formula, space group, system, functional, remark, result
hexagonal BiInMg14, P-6m2, "Ag_{Mg} defect (next to 1 Bi, 1 In and 10 Mg), 1-in-42 replacement", DFT (PBEsol), doubtful, density of states N(E) averaged over approximately EF ± 0.4 eV 0.416 states/eV per atom
Ti2Ru3RhAl2, Pmm2, "W substituting for Ru (next to 2 Al, 2 Rh, 4 Ru and 6 Ti), 1 in 12", r2SCAN meta-GGA, -, substitutional energy 2.62 eV
CuSn2, -, "(001) slab, approximately 12 Å thick, with In on the outermost Sn sites", DFT-LDA, -, work function φ 4.29 eV
NaAg2AsO4, I-42m, "(100) surface, 12.3 Å film", r2SCAN+D3(BJ)-ATM, -, calculated band gap 0.69 eV
rhombohedral Ni3Pd, R-3m, -, DFT (PBEsol), -, B0 218 GPa
orthorhombic CaMgS2(001) slab, Cmcm, thickness t = 8.2 Å, PBEsol+D3(BJ), -, ionization energy 5.19 eV
cubic MgNY3, Pm-3m, "V_{Mg}^× defect, supercell size: 40 atoms", HSE06 hybrid DFT, -, density of states N(E) averaged over approximately EF ± 0.4 eV 0.589 states/eV per atom
monoclinic Pb3S2Te3Zn2(010) slab, Cm, thickness t = 6.1 Å, r2SCAN+rVV10, -, electron affinity χ 4.60 eV
hexagonal Ge3La2Zn6(10-10) slab, P-62m, thickness t = 6.6 Å, r2SCAN meta-GGA, doubtful, density of states N(E) averaged over approximately EF ± 0.2 eV 0.390 states/eV per atom
MoCo5, P-62m, "(10-10) surface, 11.3 Å film", DFT (PBEsol), -, work function φ 4.61 eV
tetragonal lanthanum platinum borocarbide(100) slab, I4/mmm, thickness t = 5.8 Å, DFT (PBEsol), -, surface energy per unit area 1.97 J/m²
Ga6Al2P5As3, Pm, "neutral P interstitial, 32-atom cell", r2SCAN meta-GGA, -, maximum atomic displacement in the host lattice 1.086 angstrom
Na3Cu3P2Se2S6, P1, -, r2SCAN meta-GGA, -, mean separation ⟨d⟩ between selenium and its 2 closest neighbors 2.337 angstrom
tetragonal AgSc4Zn(110) slab, P4/mmm, thickness t = 9.2 Å, r2SCAN meta-GGA, -, work function φ 3.23 eV
hexagonal C2SV4Zn, P-6m2, "C_{S}^× defect, 32 atoms per supercell, pure elements as reference", r2SCAN meta-GGA, -, formation energy E_f 1.24 eV
CoCuAl, P21/m, "(100) surface, 7.7 Å film", HSE03, -, work function φ 4.49 eV
rhombohedral Hf5N7VZr, R3m, -, DFT (PBEsol), not the ground state; doubtful, enthalpy of formation -1.76 eV atom⁻¹
monoclinic S2Se4Sn2Zr, Cm, "2D sheet, 1-layer", r2SCAN+D3(BJ), -, enthalpy of formation -0.77 eV atom⁻¹
trigonal GaO3Si(11-20) slab, P-31m, thickness t = 7.0 Å, DFT (PBEsol), -, ionization energy 7.35 eV
LaYPt2, Amm2, -, DFT (PBEsol), -, B0 103 GPa
rhombohedral Co3Hf4Ir, R-3m, "Co_{Ir}^× defect, 32 atoms per supercell, pure elements as reference", SevenNet-0 (machine-learned potential), -, formation energy E_f 1.11 eV
orthorhombic Al3PtRhRu(010) slab, Amm2, thickness t = 8.3 Å, r2SCAN meta-GGA, -, surface energy per unit area 2.15 J/m²
rhombohedral ordered AlP0.2As0.2Sb0.6, R3m, "Si_{Al} defect (next to 3 P and 1 Sb), 1-in-20 replacement", HISS, doubtful, net μ_spin per cell 0.500 μ_B; largest atomic spin magnetic moment 0.099 μ_B
Tl2GeF6, P-3m1, "(11-20) surface, 8.7 Å film", DFT (PBEsol), -, surface energy per unit area 0.20 J/m²
monoclinic ordered K0.5Na0.5InI2, P2/m, "Ar_{i}^× defect, 32 atoms per supercell, pure elements as reference", HSE06 hybrid DFT, -, formation energy E_f 0.77 eV
Heusler CuRh2Sn(110) slab, -, thickness t = 6.5 Å, DFT (PBEsol), -, surface energy per unit area 1.80 J/m²
orthorhombic Co2CuF8Sr(010) slab, Cmmm, thickness t = 7.2 Å, r2SCAN meta-GGA, -, average nearest-neighbor distance 2.030 angstrom; geometric slab thickness excluding atomic radii 6.268 angstrom; minimum interatomic distance 1.960 angstrom
Sc5InSb2Te4, P1, -, SevenNet-l3i5 (machine-learned potential), -, polycrystalline transverse sound velocity 1.966 km s⁻¹; θD^el 218.2 K
orthorhombic C2Hf4N3Ti(001) slab, Immm, thickness t = 7.9 Å, DFT (PBEsol), -, surface energy per unit area 4.16 J/m²
monoclinic Cd5HgSe5Te, Cm, -, DFT-LDA, -, calculated HOMO-LUMO gap 0.061 eV
rhombohedral Ge3Nb5Ti, R3, -, HSE06 hybrid DFT, -, calculated band gap 0.00 eV
orthorhombic Rh5Ti(100) slab, Cmmm, thickness t = 3.8 Å, vdW-DF3-opt1, -, density of states N(E) averaged over approximately EF ± 0.2 eV 1.797 states/eV per atom